HSE06+D3(BJ) predicts that a Se vacancy near the interface of amorphous HfO2 on monolayer WSe2 (1.6 Å into the monolayer WSe2 from interface 2, at a site bonded to 3 W) (remark: one site in one model; shallow levels aren't counted) has a q_stable at EF = EV(monolayer WSe2) of 0.00 e and an equilibrium charge state (EF at the 1L-WSe2 CBM) of -2 e.